Relaxed structures from a DFT study of O on Si's site at the coherent twin boundary on (111) in Si (Fd-3m)

They can include metastable forms and reference structures, such as a clean host or a free molecule. Learned potentials proposed many of the starting structures, and made any amorphous part.

A guest at one site (OSi287), relaxed in r2SCAN:
288
Lattice="11.5496 -6.6682 0 0 13.3363 0 0 0 37.7546" pbc="T T T"
Si 9.622 -3.328 2.343
Si 0 0 2.334
Si 3.856 0 2.343
Si 7.699 0 2.347
Si 1.927 3.34 2.343
Si 9.621 3.329 2.343
Si 3.85 6.668 2.347
Si 7.693 6.668 2.343
Si 1.928 9.997 2.343
Si 5.781 -3.338 2.355
Si 5.768 3.33 2.355
Si 0 6.676 2.355
Si 7.709 -4.451 3.143
Si 1.929 -1.114 3.108
Si 5.779 -1.114 3.137
Si 9.625 -1.106 3.137
Si 0 2.228 3.108
Si 3.84 2.217 3.144
Si 7.695 2.221 3.137
Si 1.925 5.562 3.137
Si 5.77 5.554 3.137
Si 9.62 5.555 3.108
Si 0 8.902 3.143
Si 3.854 8.889 3.137
Si 7.711 -4.452 5.508
Si 1.928 -1.113 5.457
Si 5.779 -1.116 5.496
Si 9.626 -1.105 5.496
Si 0 2.227 5.457
Si 3.838 2.216 5.509
Si 7.693 2.221 5.496
Si 1.922 5.563 5.496
Si 5.77 5.552 5.496
Si 9.621 5.555 5.457
Si 0 8.904 5.508
Si 3.856 8.889 5.496
Si 9.652 -5.573 6.264
Si 3.848 -2.222 6.271
Si 7.71 -2.228 6.284
Si 1.896 1.095 6.266
Si 5.765 1.106 6.285
Si 9.624 1.123 6.285
Si 0 4.444 6.271
Si 3.84 4.44 6.285
Si 7.701 4.446 6.271
Si 1.925 7.791 6.284
Si 5.784 7.774 6.285
Si 0 11.146 6.265
Si 9.892 -5.712 8.608
Si 7.756 -2.276 8.637
Si 3.862 -2.23 8.627
Si 1.655 0.956 8.609
Si 5.7 1.089 8.638
Si 9.642 1.187 8.638
Si 3.793 4.392 8.638
Si 7.686 4.438 8.626
Si 0 4.46 8.627
Si 5.849 7.757 8.638
Si 1.907 7.855 8.637
Si -0.001 11.423 8.608
O -0.001 0 8.664
Si 9.711 -3.441 9.422
Si 5.794 -3.345 9.42
Si 3.713 -0.021 9.422
Si 7.699 0 9.416
Si 1.838 3.226 9.422
Si 5.755 3.323 9.42
Si 9.674 3.463 9.422
Si 7.835 6.646 9.422
Si 0 6.69 9.42
Si 3.849 6.668 9.416
Si 1.875 10.131 9.422
Si -0.001 0 11.746
Si 9.635 -3.358 11.795
Si 5.774 -3.333 11.794
Si 3.824 0.002 11.795
Si 7.699 0 11.789
Si 1.914 3.311 11.795
Si 5.775 3.335 11.794
Si 9.639 3.355 11.795
Si 0 6.667 11.794
Si 3.85 6.668 11.789
Si 7.725 6.67 11.795
Si 1.91 10.023 11.795
Si 9.657 -5.576 12.588
Si 3.845 -2.221 12.58
Si 7.707 -2.228 12.568
Si 1.891 1.092 12.588
Si 5.765 1.107 12.568
Si 9.625 1.121 12.568
Si -0.001 4.441 12.58
Si 3.841 4.44 12.568
Si 7.703 4.447 12.58
Si 1.924 7.789 12.568
Si 5.783 7.775 12.568
Si -0.001 11.152 12.588
Si 9.625 -5.557 14.941
Si 3.85 -2.223 14.935
Si 7.703 -2.225 14.927
Si 1.924 1.111 14.941
Si 5.771 1.109 14.927
Si 9.625 1.116 14.927
Si 0 4.445 14.935
Si 3.846 4.443 14.927
Si 7.699 4.445 14.935
Si 1.924 7.784 14.927
Si 5.779 7.778 14.927
Si 0 11.115 14.941
Si 7.699 -4.446 15.72
Si 1.924 -1.111 15.723
Si 5.777 -1.113 15.713
Si 9.624 -1.108 15.713
Si 0 2.222 15.723
Si 3.849 2.223 15.72
Si 7.697 2.221 15.713
Si 1.925 5.56 15.713
Si 5.772 5.555 15.713
Si 9.625 5.557 15.723
Si 0 8.891 15.72
Si 3.852 8.889 15.713
Si 7.698 -4.444 18.077
Si 1.926 -1.112 18.078
Si 5.776 -1.112 18.072
Si 9.624 -1.11 18.073
Si 0 2.224 18.078
Si 3.852 2.224 18.077
Si 7.699 2.222 18.073
Si 1.925 5.558 18.072
Si 5.773 5.557 18.073
Si 9.623 5.556 18.079
Si 0 8.889 18.077
Si 3.851 8.89 18.073
Si 5.773 -3.333 18.862
Si 9.623 -3.333 18.861
Si 0 0 18.862
Si 3.851 0 18.861
Si 7.699 0 18.86
Si 1.926 3.335 18.861
Si 5.776 3.335 18.862
Si 9.624 3.333 18.861
Si 0 6.667 18.862
Si 3.85 6.668 18.86
Si 7.698 6.668 18.861
Si 1.925 10.001 18.861
Si 5.774 -3.333 21.22
Si 9.624 -3.333 21.219
Si 0 0 21.219
Si 3.851 0 21.218
Si 7.7 0 21.218
Si 1.926 3.335 21.218
Si 5.776 3.335 21.22
Si 9.624 3.333 21.219
Si 0 6.667 21.22
Si 3.85 6.668 21.218
Si 7.699 6.669 21.219
Si 1.925 10.002 21.219
Si 9.624 -5.556 22.004
Si 3.849 -2.222 22.006
Si 7.699 -2.222 22.005
Si 1.925 1.112 22.004
Si 5.775 1.112 22.005
Si 9.625 1.111 22.005
Si 0 4.445 22.006
Si 3.85 4.446 22.005
Si 7.7 4.446 22.006
Si 1.925 7.779 22.005
Si 5.774 7.78 22.005
Si 0 11.113 22.004
Si 9.625 -5.556 24.362
Si 3.85 -2.222 24.363
Si 7.7 -2.222 24.363
Si 1.925 1.112 24.362
Si 5.775 1.112 24.362
Si 9.625 1.111 24.362
Si 0 4.445 24.363
Si 3.85 4.446 24.362
Si 7.7 4.446 24.363
Si 1.925 7.78 24.363
Si 5.775 7.78 24.362
Si 0 11.114 24.362
Si 7.7 -4.445 25.148
Si 1.924 -1.111 25.148
Si 5.775 -1.111 25.148
Si 9.624 -1.111 25.148
Si 0 2.222 25.148
Si 3.85 2.223 25.148
Si 7.7 2.223 25.148
Si 1.925 5.557 25.148
Si 5.775 5.557 25.148
Si 9.625 5.557 25.148
Si 0 8.891 25.148
Si 3.85 8.891 25.148
Si 7.7 -4.445 27.503
Si 1.925 -1.111 27.504
Si 5.775 -1.111 27.504
Si 9.625 -1.111 27.504
Si 0 2.223 27.504
Si 3.85 2.223 27.503
Si 7.7 2.223 27.504
Si 1.925 5.557 27.504
Si 5.775 5.557 27.504
Si 9.625 5.558 27.504
Si 0 8.891 27.503
Si 3.85 8.891 27.504
Si 5.775 -3.334 28.292
Si 9.625 -3.334 28.292
Si 0 0 28.294
Si 3.85 0 28.292
Si 7.7 0 28.293
Si 1.925 3.334 28.292
Si 5.775 3.335 28.292
Si 9.625 3.335 28.292
Si 0 6.668 28.292
Si 3.85 6.669 28.293
Si 7.7 6.669 28.292
Si 1.925 10.003 28.292
Si 5.775 -3.334 30.669
Si 9.625 -3.334 30.669
Si 0 0 30.671
Si 3.85 0 30.669
Si 7.7 0 30.669
Si 1.925 3.334 30.669
Si 5.775 3.335 30.669
Si 9.625 3.335 30.669
Si 0 6.668 30.669
Si 3.85 6.669 30.669
Si 7.7 6.669 30.669
Si 1.925 10.003 30.669
Si 7.7 -4.445 31.457
Si 1.926 -1.111 31.459
Si 5.775 -1.111 31.458
Si 9.625 -1.111 31.458
Si 0 2.224 31.459
Si 3.85 2.223 31.457
Si 7.7 2.224 31.458
Si 1.925 5.557 31.458
Si 5.776 5.557 31.458
Si 9.625 5.557 31.459
Si 0 8.891 31.457
Si 3.85 8.892 31.458
Si 7.699 -4.445 33.813
Si 1.926 -1.112 33.816
Si 5.774 -1.111 33.813
Si 9.625 -1.112 33.813
Si 0 2.224 33.816
Si 3.851 2.223 33.813
Si 7.7 2.223 33.813
Si 1.925 5.556 33.813
Si 5.775 5.557 33.813
Si 9.624 5.557 33.816
Si 0 8.89 33.813
Si 3.849 8.891 33.813
Si 9.624 -5.556 34.599
Si 3.851 -2.223 34.602
Si 7.699 -2.222 34.598
Si 1.926 1.112 34.599
Si 5.776 1.112 34.598
Si 9.625 1.111 34.598
Si 0 4.447 34.602
Si 3.851 4.446 34.598
Si 7.699 4.445 34.602
Si 1.925 7.779 34.598
Si 5.774 7.781 34.598
Si 0 11.113 34.599
Si 9.622 -5.555 36.956
Si 3.852 -2.224 36.96
Si 7.698 -2.222 36.955
Si 1.927 1.113 36.956
Si 5.776 1.113 36.955
Si 9.625 1.11 36.955
Si 0 4.448 36.96
Si 3.851 4.446 36.955
Si 7.697 4.444 36.96
Si 1.925 7.778 36.955
Si 5.773 7.781 36.955
Si 0 11.111 36.956
Si 5.778 -3.336 37.749
Si 9.622 -3.331 37.741
Si 0 0 37.735
Si 3.853 0.001 37.741
Si 7.7 0 37.743
Si 1.927 3.337 37.741
Si 5.772 3.333 37.749
Si 9.624 3.331 37.741
Si 0 6.672 37.749
Si 3.85 6.668 37.743
Si 7.696 6.669 37.741
Si 1.926 9.999 37.741

A guest at one site (OSi287), relaxed in r2SCAN:
288
Lattice="11.5496 -6.6682 0 0 13.3363 0 0 0 37.7546" pbc="T T T"
Si 9.605 -3.352 0.005
Si 3.825 -0.011 0.008
Si 7.675 -0.016 -0.003
Si 1.903 3.318 0.008
Si 5.737 3.313 0.019
Si 3.823 6.656 -0.003
Si 1.899 9.995 0.005
Si 9.585 3.305 2.336
Si 7.654 6.649 2.336
Si 9.601 -3.36 2.367
Si 3.815 -0.016 2.371
Si 7.668 -0.023 2.355
Si 11.518 -0.02 2.353
Si 1.894 3.313 2.371
Si 5.719 3.302 2.388
Si 3.814 6.653 2.355
Si 11.518 6.651 2.353
Si 1.89 9.995 2.367
Si 5.741 9.986 2.353
Si 5.744 -1.131 3.148
Si 9.595 -1.133 3.142
Si 7.661 2.199 3.14
Si 11.512 2.204 3.131
Si 1.892 5.541 3.148
Si 5.734 5.536 3.14
Si 9.578 5.531 3.09
Si 3.815 8.877 3.142
Si 7.664 8.869 3.131
Si 11.527 -4.473 3.164
Si 3.788 2.188 3.209
Si 1.89 12.22 3.164
Si 9.567 5.524 5.428
Si 11.52 -4.485 5.531
Si 5.741 -1.135 5.508
Si 9.594 -1.143 5.499
Si 7.652 2.195 5.495
Si 11.502 2.19 5.486
Si 1.887 5.54 5.508
Si 5.727 5.53 5.495
Si 3.806 8.881 5.499
Si 7.647 8.867 5.486
Si 1.875 12.22 5.531
Si 3.754 2.168 5.599
Si 11.484 4.422 6.228
Si 9.571 7.736 6.227
Si 7.67 -2.256 6.285
Si 11.52 -2.252 6.292
Si 5.729 1.084 6.299
Si 9.581 1.082 6.276
Si 3.803 4.42 6.299
Si 7.655 4.42 6.267
Si 1.881 7.771 6.285
Si 5.727 7.757 6.276
Si 3.809 11.104 6.292
Si 1.813 1.047 6.486
Si 7.739 -2.341 8.637
Si 11.536 -2.261 8.645
Si 5.763 1.07 8.649
Si 9.6 1.079 8.626
Si 7.621 4.4 8.623
Si 3.808 4.457 8.649
Si 11.278 4.626 8.552
Si 9.645 7.455 8.552
Si 5.734 7.775 8.626
Si 1.842 7.874 8.637
Si 3.81 11.122 8.645
O 10.767 6.217 8.819
Si 1.827 1.055 8.935
Si 9.699 -3.546 9.395
Si 7.708 -0.075 9.42
Si 11.527 -0.016 9.42
Si 5.724 3.305 9.427
Si 9.546 3.302 9.411
Si 7.632 6.616 9.411
Si 3.788 6.714 9.42
Si 5.749 9.991 9.42
Si 1.778 10.173 9.395
Si 3.843 -0.012 9.477
Si 1.911 3.335 9.477
Si 0.234 0.135 11.592
Si 5.814 -3.309 11.792
Si 9.672 -3.329 11.761
Si 3.933 0.02 11.838
Si 7.765 0.023 11.79
Si 1.984 3.397 11.838
Si 5.812 3.356 11.799
Si 9.674 3.385 11.776
Si 0.041 6.689 11.792
Si 3.902 6.714 11.79
Si 7.769 6.686 11.776
Si 1.953 10.041 11.761
Si 9.762 -5.561 12.471
Si 0.065 11.234 12.472
Si 3.885 -2.209 12.586
Si 7.753 -2.204 12.563
Si 5.851 1.136 12.594
Si 2.034 1.174 12.623
Si 9.683 1.157 12.574
Si 0.029 4.47 12.586
Si 3.909 4.5 12.594
Si 7.743 4.47 12.576
Si 1.967 7.817 12.563
Si 5.843 7.808 12.574
Si 9.704 -5.553 14.863
Si 3.889 -2.207 14.937
Si 7.749 -2.204 14.919
Si 5.83 1.134 14.945
Si 9.671 1.143 14.928
Si 0.034 4.472 14.937
Si 3.897 4.482 14.945
Si 7.741 4.469 14.931
Si 1.966 7.813 14.919
Si 5.826 7.804 14.928
Si 0.043 11.18 14.864
Si 1.985 1.146 14.967
Si 7.771 -4.434 15.678
Si 1.965 -1.086 15.712
Si 5.82 -1.096 15.712
Si 9.663 -1.081 15.717
Si 0.042 2.245 15.712
Si 7.749 2.25 15.725
Si 3.91 2.258 15.73
Si 1.961 5.588 15.712
Si 5.823 5.586 15.725
Si 9.671 5.584 15.698
Si 0.045 8.947 15.678
Si 3.895 8.909 15.717
Si 7.751 -4.431 18.048
Si 0.038 8.928 18.048
Si 1.959 -1.092 18.071
Si 5.813 -1.095 18.07
Si 9.659 -1.087 18.073
Si 0.034 2.242 18.071
Si 3.893 2.248 18.084
Si 7.74 2.245 18.08
Si 1.959 5.582 18.07
Si 5.815 5.58 18.08
Si 9.664 5.58 18.062
Si 3.888 8.908 18.073
Si 5.82 -3.321 18.845
Si 0.034 6.701 18.845
Si 9.661 -3.312 18.857
Si 0.035 0.02 18.858
Si 3.886 0.018 18.855
Si 7.733 0.02 18.862
Si 1.959 3.356 18.855
Si 5.816 3.358 18.868
Si 9.665 3.359 18.856
Si 3.884 6.687 18.862
Si 7.741 6.69 18.856
Si 1.962 10.022 18.857
Si 5.808 -3.322 21.208
Si 9.652 -3.318 21.216
Si 0.027 0.016 21.217
Si 3.878 0.015 21.214
Si 7.726 0.016 21.219
Si 1.951 3.351 21.214
Si 5.805 3.351 21.224
Si 9.655 3.352 21.215
Si 0.027 6.691 21.208
Si 3.877 6.683 21.219
Si 7.731 6.686 21.215
Si 1.953 10.018 21.216
Si 9.652 -5.54 22.005
Si 3.88 -2.21 21.998
Si 7.726 -2.209 22.004
Si 1.952 1.127 22.001
Si 5.8 1.126 22.005
Si 9.651 1.128 22.002
Si 0.026 4.465 21.998
Si 3.875 4.46 22.005
Si 7.73 4.463 22.005
Si 1.95 7.795 22.004
Si 5.803 7.794 22.002
Si 0.028 11.129 22.005
Si 9.643 -5.546 24.363
Si 3.87 -2.214 24.358
Si 7.718 -2.213 24.362
Si 1.943 1.122 24.36
Si 5.792 1.121 24.363
Si 9.643 1.122 24.361
Si 0.018 4.458 24.358
Si 3.867 4.456 24.363
Si 7.72 4.457 24.363
Si 1.942 7.79 24.362
Si 5.793 7.79 24.361
Si 0.019 11.124 24.363
Si 7.716 -4.436 25.149
Si 1.943 -1.102 25.147
Si 5.791 -1.102 25.149
Si 9.641 -1.101 25.148
Si 0.018 2.234 25.147
Si 3.866 2.232 25.15
Si 7.717 2.233 25.148
Si 1.941 5.567 25.149
Si 5.792 5.566 25.148
Si 0.016 8.901 25.149
Si 3.867 8.9 25.148
Si 9.643 5.567 25.15
Si 7.708 -4.441 27.506
Si 1.934 -1.106 27.505
Si 5.783 -1.107 27.506
Si 9.633 -1.106 27.505
Si 0.009 2.228 27.505
Si 3.858 2.227 27.506
Si 7.708 2.228 27.505
Si 1.933 5.562 27.506
Si 5.783 5.562 27.505
Si 9.633 5.562 27.507
Si 0.008 8.896 27.506
Si 3.858 8.896 27.505
Si 5.782 -3.33 28.296
Si 9.632 -3.33 28.295
Si 0.007 0.004 28.296
Si 3.857 0.004 28.297
Si 7.707 0.004 28.296
Si 1.932 3.339 28.297
Si 5.782 3.338 28.295
Si 9.631 3.338 28.297
Si 0.007 6.672 28.296
Si 3.856 6.673 28.296
Si 7.707 6.672 28.297
Si 1.932 10.007 28.295
Si 9.621 -3.337 30.672
Si 3.847 -0.002 30.674
Si 7.696 -0.003 30.674
Si 11.546 -0.002 30.674
Si 1.921 3.333 30.674
Si 5.771 3.332 30.673
Si 9.62 3.332 30.674
Si 3.845 6.667 30.674
Si 7.695 6.666 30.674
Si 11.545 6.666 30.674
Si 1.92 10.001 30.672
Si 5.771 10.001 30.674
Si 11.545 -4.448 31.464
Si 5.77 -1.114 31.466
Si 9.62 -1.116 31.463
Si 3.845 2.22 31.464
Si 7.694 2.22 31.464
Si 11.545 2.22 31.463
Si 1.92 5.555 31.466
Si 5.769 5.554 31.464
Si 9.618 5.553 31.467
Si 3.844 8.89 31.463
Si 7.695 8.888 31.463
Si 1.92 12.223 31.464
Si 11.536 -4.454 33.821
Si 5.762 -1.119 33.824
Si 9.612 -1.122 33.819
Si 3.836 2.215 33.821
Si 7.684 2.213 33.82
Si 11.535 2.215 33.82
Si 1.911 5.55 33.824
Si 5.758 5.549 33.82
Si 9.607 5.547 33.825
Si 3.834 8.886 33.819
Si 7.686 8.883 33.82
Si 1.911 12.218 33.821
Si 7.687 -2.233 34.609
Si 11.536 -2.233 34.61
Si 1.911 1.104 34.608
Si 5.759 1.103 34.61
Si 9.609 1.1 34.602
Si 3.834 4.436 34.61
Si 7.678 4.434 34.611
Si 11.534 4.437 34.607
Si 1.909 7.774 34.609
Si 5.757 7.773 34.602
Si 9.61 7.771 34.607
Si 3.834 11.108 34.61
Si 7.679 -2.239 36.969
Si 11.529 -2.239 36.969
Si 1.903 1.099 36.967
Si 5.749 1.097 36.97
Si 9.601 1.092 36.958
Si 3.824 4.431 36.97
Si 7.664 4.426 36.972
Si 11.525 4.433 36.965
Si 1.9 7.771 36.969
Si 5.745 7.769 36.958
Si 9.601 7.765 36.965
Si 3.824 11.105 36.969
Si 11.526 -0.015 37.75
Si 9.596 3.313 37.738
Si 7.667 6.655 37.738
Si 5.749 9.99 37.75
Si 11.527 6.656 37.75

A guest at one site (OSi287), relaxed in r2SCAN:
288
Lattice="11.5496 -6.6682 0 0 13.3363 0 0 0 37.7546" pbc="T T T"
Si 5.807 -3.328 0.015
Si 9.647 -3.322 0.003
Si 3.871 0.011 0.004
Si 1.944 3.347 0.004
Si 9.649 3.348 -0.003
Si 0.021 6.693 0.015
Si 7.723 6.683 -0.003
Si 1.946 10.016 0.003
Si 5.803 3.351 2.345
Si 5.82 -3.333 2.382
Si 9.656 -3.321 2.363
Si 0.026 0.015 2.354
Si 3.874 0.013 2.365
Si 7.724 0.013 2.353
Si 1.948 3.349 2.365
Si 9.653 3.351 2.357
Si 0.024 6.707 2.382
Si 3.873 6.683 2.353
Si 7.728 6.684 2.357
Si 1.952 10.023 2.363
Si 5.804 -1.103 3.146
Si 9.65 -1.093 3.141
Si 3.883 2.242 3.136
Si 7.727 2.238 3.134
Si 1.947 5.578 3.146
Si 5.801 5.573 3.134
Si 9.652 5.573 3.14
Si 3.878 8.904 3.142
Si 7.756 -4.446 3.188
Si 1.945 -1.094 3.154
Si 0.024 2.232 3.154
Si 0.027 8.94 3.188
Si 1.946 -1.069 5.515
Si 5.805 -1.108 5.503
Si 9.655 -1.092 5.496
Si 0.048 2.22 5.515
Si 3.889 2.246 5.49
Si 7.728 2.235 5.49
Si 1.943 5.581 5.503
Si 5.8 5.576 5.49
Si 9.645 5.569 5.497
Si 3.882 8.908 5.496
Si 7.782 -4.46 5.57
Si 0.029 8.97 5.57
Si 3.867 -2.207 6.277
Si 7.739 -2.218 6.29
Si 1.983 1.145 6.309
Si 5.808 1.121 6.273
Si 9.657 1.136 6.281
Si 0.022 4.453 6.277
Si 3.875 4.47 6.273
Si 7.717 4.456 6.277
Si 1.948 7.812 6.29
Si 5.812 7.795 6.281
Si 9.73 -5.6 6.394
Si 0.015 11.227 6.394
Si 7.767 -2.278 8.639
Si 3.864 -2.194 8.627
Si 1.893 1.093 8.642
Si 5.805 1.096 8.622
Si 9.656 1.127 8.629
Si 0.032 4.443 8.627
Si 7.681 4.435 8.631
Si 3.851 4.48 8.622
Si 5.804 7.8 8.629
Si 1.91 7.866 8.639
Si 11.45 4.689 8.796
Si 9.786 7.572 8.796
Si 9.718 -3.44 9.434
Si 5.791 -3.321 9.414
Si 3.85 0.031 9.377
Si 7.745 -0.024 9.412
Si 1.952 3.319 9.377
Si 5.762 3.327 9.408
Si 9.609 3.353 9.431
Si 7.708 6.645 9.431
Si 0.019 6.676 9.414
Si 3.852 6.72 9.412
Si 1.879 10.136 9.434
O 10.914 6.301 9.704
Si 11.409 6.587 11.49
Si 3.827 -0.006 11.744
Si 1.908 3.318 11.744
Si 9.617 -3.338 11.792
Si 7.675 -0.016 11.78
Si 11.53 -0.009 11.785
Si 5.756 3.324 11.781
Si 9.584 3.3 11.795
Si 3.823 6.655 11.78
Si 7.65 6.65 11.795
Si 1.918 9.997 11.792
Si 5.757 9.99 11.785
Si 1.816 1.049 12.389
Si 11.514 4.437 12.503
Si 9.6 7.753 12.502
Si 7.681 -2.235 12.569
Si 11.547 -2.235 12.567
Si 5.745 1.1 12.56
Si 9.596 1.083 12.578
Si 3.825 4.426 12.56
Si 7.673 4.43 12.584
Si 1.904 7.77 12.569
Si 5.735 7.769 12.578
Si 3.838 11.118 12.567
Si 1.862 1.075 14.801
Si 7.687 -2.233 14.921
Si 11.539 -2.232 14.918
Si 5.753 1.1 14.912
Si 9.605 1.1 14.927
Si 3.829 4.433 14.912
Si 7.678 4.433 14.932
Si 11.528 4.462 14.879
Si 1.909 7.774 14.921
Si 5.755 7.768 14.927
Si 9.628 7.753 14.878
Si 3.836 11.109 14.918
Si 3.797 2.192 15.644
Si 11.537 -4.464 15.677
Si 5.761 -1.12 15.705
Si 9.613 -1.124 15.707
Si 7.677 2.209 15.708
Si 11.531 2.23 15.679
Si 1.91 5.55 15.705
Si 5.751 5.544 15.708
Si 9.608 5.547 15.699
Si 3.833 8.887 15.707
Si 7.697 8.871 15.679
Si 1.903 12.224 15.677
Si 11.54 -4.459 18.043
Si 3.817 2.204 18.02
Si 11.536 2.227 18.044
Si 7.696 8.877 18.044
Si 1.908 12.223 18.043
Si 5.763 -1.119 18.061
Si 9.614 -1.12 18.063
Si 7.683 2.213 18.063
Si 5.758 5.548 18.063
Si 1.913 5.551 18.061
Si 9.614 5.551 18.058
Si 3.837 8.886 18.063
Si 9.617 -3.346 18.839
Si 3.833 -0.007 18.837
Si 11.538 0.001 18.839
Si 1.91 3.324 18.837
Si 5.746 3.318 18.828
Si 9.61 3.328 18.844
Si 7.687 6.659 18.844
Si 11.538 6.662 18.844
Si 1.911 10.002 18.839
Si 5.77 9.992 18.839
Si 7.688 -0.009 18.85
Si 3.836 6.663 18.85
Si 9.619 -3.341 21.2
Si 3.84 -0.004 21.199
Si 7.692 -0.005 21.208
Si 11.542 0 21.2
Si 1.917 3.327 21.199
Si 5.758 3.325 21.193
Si 9.616 3.33 21.203
Si 3.841 6.665 21.208
Si 7.692 6.663 21.203
Si 11.542 6.664 21.204
Si 1.916 10.001 21.2
Si 5.771 9.996 21.2
Si 7.695 -2.229 21.991
Si 11.543 -2.225 21.986
Si 1.917 1.107 21.992
Si 5.765 1.106 21.99
Si 9.617 1.108 21.993
Si 3.84 4.44 21.99
Si 7.687 4.438 21.984
Si 11.541 4.442 21.992
Si 1.917 7.779 21.991
Si 5.768 7.775 21.993
Si 9.617 7.774 21.992
Si 3.844 11.11 21.986
Si 11.547 -2.223 24.348
Si 7.694 4.443 24.347
Si 3.848 11.112 24.348
Si 7.698 -2.225 24.351
Si 1.922 1.11 24.352
Si 5.771 1.11 24.351
Si 9.622 1.111 24.353
Si 3.846 4.443 24.351
Si 11.547 4.445 24.352
Si 1.922 7.78 24.351
Si 5.773 7.778 24.353
Si 9.622 7.778 24.352
Si 11.548 -4.446 25.138
Si 5.773 -1.113 25.138
Si 9.623 -1.113 25.139
Si 3.847 2.222 25.14
Si 7.697 2.221 25.138
Si 11.547 2.222 25.14
Si 1.923 5.556 25.138
Si 5.772 5.555 25.138
Si 9.621 5.555 25.137
Si 3.848 8.891 25.139
Si 7.698 8.89 25.14
Si 1.923 12.224 25.138
Si 7.703 -4.443 27.498
Si 1.929 -1.109 27.497
Si 5.778 -1.11 27.496
Si 9.628 -1.11 27.497
Si 0.003 2.225 27.497
Si 3.853 2.225 27.498
Si 7.702 2.225 27.497
Si 1.928 5.559 27.496
Si 5.778 5.559 27.497
Si 9.627 5.559 27.497
Si 0.003 8.893 27.498
Si 3.853 8.893 27.497
Si 5.778 -3.332 28.289
Si 9.629 -3.332 28.289
Si 0.004 0.003 28.289
Si 3.854 0.002 28.289
Si 7.703 0.002 28.289
Si 1.928 3.337 28.289
Si 5.778 3.336 28.289
Si 9.628 3.336 28.289
Si 0.003 6.67 28.289
Si 3.853 6.671 28.289
Si 7.703 6.67 28.289
Si 1.929 10.005 28.289
Si 5.784 -3.328 30.668
Si 9.635 -3.328 30.668
Si 0.011 0.007 30.669
Si 3.86 0.006 30.668
Si 7.709 0.006 30.668
Si 1.934 3.341 30.668
Si 5.784 3.34 30.668
Si 9.634 3.34 30.668
Si 0.009 6.674 30.668
Si 3.859 6.674 30.668
Si 7.709 6.674 30.668
Si 1.935 10.008 30.668
Si 7.71 -4.439 31.458
Si 1.937 -1.105 31.462
Si 5.785 -1.106 31.46
Si 9.635 -1.105 31.46
Si 0.011 2.231 31.462
Si 3.86 2.229 31.459
Si 7.71 2.229 31.46
Si 1.935 5.564 31.46
Si 5.785 5.563 31.46
Si 9.636 5.564 31.458
Si 0.01 8.897 31.458
Si 3.86 8.898 31.46
Si 7.715 -4.437 33.816
Si 1.943 -1.103 33.821
Si 5.79 -1.104 33.819
Si 9.64 -1.102 33.819
Si 0.016 2.235 33.821
Si 3.865 2.232 33.817
Si 7.715 2.232 33.818
Si 1.939 5.567 33.819
Si 5.79 5.566 33.818
Si 9.642 5.567 33.815
Si 0.015 8.9 33.816
Si 3.865 8.9 33.819
Si 9.641 -5.546 34.603
Si 3.869 -2.215 34.613
Si 7.716 -2.215 34.606
Si 1.942 1.121 34.607
Si 5.79 1.12 34.605
Si 9.641 1.121 34.605
Si 0.016 4.459 34.613
Si 3.865 4.455 34.605
Si 7.718 4.456 34.603
Si 1.94 7.79 34.606
Si 5.791 7.789 34.605
Si 0.017 11.123 34.603
Si 9.647 -5.543 36.963
Si 3.877 -2.215 36.977
Si 7.722 -2.213 36.966
Si 1.946 1.124 36.967
Si 5.794 1.122 36.964
Si 9.645 1.125 36.965
Si 0.02 4.466 36.977
Si 3.868 4.457 36.964
Si 7.724 4.46 36.963
Si 1.944 7.794 36.966
Si 5.796 7.791 36.965
Si 0.023 11.126 36.963
Si 0.021 0.013 37.75
Si 7.72 0.012 37.749
Si 5.799 3.348 37.744
Si 3.87 6.681 37.749
